r2SCAN (VASP) predicts that substitutional Sb on the C site at the (111) intrinsic stacking fault in carbon (C) [#227] (charge state 0, with its electron or hole retained, as under heavy doping) has a Bader charge of Sb at the site nearest the fault plane of 1.9 e, a minimum Sb–C separation for the site nearest the fault plane of 1.897 Å, a distance of the Sb atom from its nominal position when occupying the site nearest the fault plane of 0.01 Å, a Bader charge on Sb in the bulk-like region far from the fault of 1.9 e, a smallest antimony–carbon separation well away from the fault of 1.880 Å and a Sb off-site displacement (far from the fault plane) of 0.01 Å.
HSE06 predicts that the B-Sc pair (B_Ga–Sc_Ga) in gallium(III) nitride (GaN) (charge +1, spin 1/2, about Cs symmetry, nucleus: B with 3 N at 1.49 to 1.53 Å, part of the defect, 2.82 Å from the atom with the most spin) (remark: in a test radical the isotropic part was over 25% off the all-electron value) has a ¹¹B Fermi contact term A_iso of -0.27 MHz and a b(¹¹B) (A∥ = a + 2b) of 0.65 MHz.
LDA predicts that bilayer CdCl2 in antiparallel alignment as it slides from the AbC AcB to the AbC BaC configuration (bottom-up stacking notation, uppercase anions) (remark: not checked against measurements; the LDA lacks long-range dispersion) has an interlayer binding energy E_b of 7.06 meV/Å^2.
r2SCAN gives 2H-CdS (P6₃mc) with Cl substituting for 1.39% of the S, 2.8×10²⁰ cm⁻³ (neutral dopants in a periodic supercell, undoped r2SCAN+rVV10 lattice parameters) (remark: the same calculation in HSE06 missed its lab check) a change in optical m* on switching on spin-orbit coupling for the pristine host in the rigid-band approximation (RBA) at the same n-type carrier density of 0.0 %.
r2SCAN+rVV10 predicts that the etch step *PH + HF(g) → F (on 1 In) + *PH-H (HF splitting its H-F bond; once the site has reacted with 1 HF) on clean InP(110) surface (1.47 nm² supercell) (remark: the saddle covers only a later part of the step) has a change in outward dipole moment per cell from the initial surface to the transition state of 0.08 e Å.
r2SCAN with HSE06 band edges gives Er on a lattice site in elemental silicon (Si) (remark: not converged with the cell's size; a charge may not be stable; unreliable, as a larger cell changes the relaxation energy greatly; this method missed its lab check on levels) a lattice reorganization energy λ (h⁺ capture, initial q = -1) of 0.23 eV.
r2SCAN predicts that nickel interstitial at the As-core Lomer edge dislocation in gallium(III) arsenide (GaAs) [#216] (Burgers vector 1/2⟨110⟩, line along ⟨110⟩, glide plane (001), core structure: 5/7 ring, one defect per 16.0 Å of line) (remark: the crystal between the cell's cores is strongly sheared) has a distance between nickel and its closest atom in the bulk, charge 0 of 2.39 Å, a Löwdin atomic charge on Ni in the bulk (q = 0) of 0.48 e and a relaxation volume in the bulk, charge state 0 of 7.4 Å³.
r2SCAN with HSE06 band edges predicts that Ir on Nb's site in B-Nb2O5 [C2/c] (remark: a further charge may be stable) has a max. stable charge state q of 4 e and a lowest thermodynamically stable charge state of -2 e.